{"formula": "indium gallium zinc oxide InGaZnO4", "case": "knocked-on oxygen atom, Ga/Zn-ordered layered cell with b shortest and c longest, coordinated by 2 Ga and 2 Zn, 182-atom cell, 0 K, kick direction [0.08 1 0.03], 40° off the closest bond direction, missing the O atom 3.2 Å downrange by 0.6 Å, one MD trajectory at 17.2 eV recoil energy", "xc": "r2SCAN molecular dynamics", "remark": "may be off, as a trajectory didn't conserve energy well", "primary knock-on atom (PKA) kinetic energy Ek at a simulation time of 312.66 fs [eV]": 0.23, "primary knock-on atom (PKA) kinetic energy Ek at a simulation time of 470.16 fs [eV]": 0.04}
{"formula": "WSe2", "case": "recoiling W atom, 2H polytype, bonded to 6 Se, 150-atom cell at 0 K, at r2SCAN+rVV10's lattice, kicked about 3° off [-1010], 38° from pointing at a bonded neighbour, on a line that passes 1.6 Å from the W atom 2.9 Å ahead, one trajectory after a recoil of 42.8 eV", "xc": "r2SCAN molecular dynamics", "primary knock-on atom (PKA) kinetic energy Ek at a simulation time of 1060.85 fs [eV]": 0.68, "primary knock-on atom (PKA) kinetic energy Ek at a simulation time of 1585.16 fs [eV]": 0.10}
{"formula": "aluminum fluoride AlF3", "case": "knocked-on fluorine atom, α-AlF3 structure, PKA bonded to 2 Al, 176-atom cell, T = 0 K, PKA direction [-0.81 -0.19 1 0.1], 79° off the closest bond direction, path passing 0.8 Å from the F atom 3.3 Å downstream, one run with E_PKA = 35.7 eV", "xc": "r2SCAN molecular dynamics", "primary knock-on atom (PKA) kinetic energy Ek at a simulation time of 30.11 fs [eV]": 0.71, "primary knock-on atom (PKA) kinetic energy Ek at a simulation time of 44.79 fs [eV]": 0.10, "primary knock-on atom (PKA) kinetic energy Ek at a simulation time of 69.43 fs [eV]": 0.34, "primary knock-on atom (PKA) kinetic energy Ek at a simulation time of 103.52 fs [eV]": 0.55, "primary knock-on atom (PKA) kinetic energy Ek at a simulation time of 151.46 fs [eV]": 0.18, "primary knock-on atom (PKA) kinetic energy Ek at a simulation time of 229.11 fs [eV]": 0.35}
{"formula": "Sb2Te3", "case": "knocked-on antimony atom, tetradymite structure, primary knock-on atom coordinated by 6 Te, 140-atom simulation cell at 0 K with the r2SCAN+rVV10 lattice, Miller-Bravais recoil direction [-0.49 -0.51 1 -0.26], 24° from the nearest bond direction, straight-line path passing 1.3 Å from the Te atom 2.9 Å ahead, single 13.1 eV recoil event", "xc": "r2SCAN molecular dynamics", "primary knock-on atom (PKA) kinetic energy Ek at a simulation time of 7.67 fs [eV]": 12.86, "primary knock-on atom (PKA) kinetic energy Ek at a simulation time of 10.16 fs [eV]": 12.67, "primary knock-on atom (PKA) kinetic energy Ek at a simulation time of 15.21 fs [eV]": 12.02, "primary knock-on atom (PKA) kinetic energy Ek at a simulation time of 23.13 fs [eV]": 9.95, "primary knock-on atom (PKA) kinetic energy Ek at a simulation time of 35.79 fs [eV]": 4.97, "primary knock-on atom (PKA) kinetic energy Ek at a simulation time of 52.66 fs [eV]": 2.64}